Simulation summary

We ran r2SCAN on Al incorporated on the Ni sublattice (site 2 of 2) in tetragonal Sc<sub>4</sub>CoNi<sub>3</sub> intermetallic (P4/mmm) (substitution level 1/12) (remark: doubtful) and found that its total spin moment per cell is 4.819 μB.
We ran rVV10 on a neutral Mg vacancy defect (site 2 of 2) in monoclinic Mg<sub>2</sub>CdSn<sub>3</sub>O<sub>6</sub> (magnesium cadmium tin oxide) (Cm) (48 atoms per supercell, pure elements as reference) and found that its formation energy E<sub>f</sub> is 6.71 eV.
We ran MS0 on Ge substituting for Si in CaAlSi (I41md) (1 in 10) (remark: doubtful: it includes the strain energy of another functional's geometry) and found that its energy of substitution is -0.25 eV.
When orthorhombic MnCrSb<sub>2</sub>O<sub>8</sub> (Cmmm) is calculated with PET-OMat-S (machine-learned potential) (remark: not the ground state), the arithmetic mean of the Voigt and Reuss shear moduli is 85.78 GPa, the Hill Young's modulus E<sub>H</sub> is 219.1 GPa, the isotropic Poisson ratio (VRH) is 0.277, the polycrystalline longitudinal sound velocity is 6.957 km/s, the polycrystalline transverse sound velocity is 3.862 km/s and the Debye characteristic temperature from elastic data is 567.2 K.
When Ru incorporated on the Ir sublattice (site 2 of 3) in tetragonal CrIr<sub>5</sub> intermetallic (P4/mmm) (substitution level 1/45) is calculated with r2SCAN+rVV10, the energy of substitution is -0.10 eV.
When a neutral Mg vacancy defect (site 2 of 3) in tetragonal Mg<sub>6</sub>CdZnS<sub>8</sub> (magnesium cadmium zinc sulfide) (P4/mmm) (32 atoms per supercell, pure elements as reference) is calculated with PBEsol, the formation energy E<sub>f</sub> is 5.06 eV.
When a 2D slab of monoclinic PtTa<sub>2</sub>S<sub>6</sub> (platinum tantalum sulfide) (C2/m) (1 ML) is calculated with r2SCAN+D3(BJ), the theoretical energy gap is 0.00 eV.
When Zn incorporated on the Al sublattice in trigonal Zr<sub>3</sub>CuAl<sub>3</sub>Si<sub>2</sub> (zirconium copper aluminum silicide) (P31m) (substitution level 1/9) is calculated with r2SCAN+SOC, the mean density of states in a window of roughly ±0.4 eV centred on E<sub>F</sub> is 0.399 states/eV per atom.
We ran HSE06 on the (100) face of monoclinic TiRuO<sub>3</sub> (titanium ruthenium oxide) (P2<sub>1</sub>/m) (10.4 Å thick film) and found that its valence band maximum below the vacuum level is 5.79 eV.
We ran r2SCAN on a (10-10)-oriented slab of Mn<sub>2</sub>AlO<sub>6</sub> (manganese aluminum oxide) (around 8 Å in thickness, indices relative to the ordered structure's axes) and found that its work function Φ is 6.43 eV.
We ran PET-OMat-S (machine-learned potential) on clinopyroxene FeCaGe<sub>2</sub>O<sub>6</sub> and found that its arithmetic mean of the Voigt and Reuss shear moduli is 39.57 GPa, its Hill Young's modulus E<sub>H</sub> is 103.3 GPa, its isotropic Poisson ratio (VRH) is 0.305, its polycrystalline longitudinal sound velocity is 5.643 km/s, its polycrystalline transverse sound velocity is 2.990 km/s and its Debye characteristic temperature from elastic data is 427.0 K.
We ran r2SCAN on the (10-10) surface of IrZnGa (P-62m) (20.5 Å film) and found that its work function Φ is 4.65 eV.
When the (110) surface of CoPt4Ni (P4/mmm) (5.7 Å film) is calculated with r2SCAN, the net spin moment is 0.81 Bohr magnetons per atom.
We ran HSE06 on a neutral Ru vacancy defect (next to 6 Ru, 1 Sb and 7 Ti) in orthorhombic Ti<sub>5</sub>Ru<sub>6</sub>Sb (titanium ruthenium antimonide) (Immm) (periodic cell with 24 atoms) (remark: doubtful: the average over energy may be far from the value at the Fermi level itself, and can even change the other way) and found that its mean density of states in a window of roughly ±0.4 eV centred on E<sub>F</sub> is 0.084 states/eV per atom.
We ran HSE06 on the (001) surface of CsLiCl2 (P4/nmm) (9.4 Å film) and found that its surface formation energy is 0.08 J/m².
We ran PBEsol on the (101) face of tetragonal MgY<sub>8</sub>S<sub>4</sub> (magnesium yttrium sulfide) (I4/m) (3.7 Å thick film) and found that its mean NN distance is 2.686 Å, its geometric slab thickness excluding atomic radii is 2.822 Å and its shortest interatomic distance d<sub>min</sub> is 2.624 Å.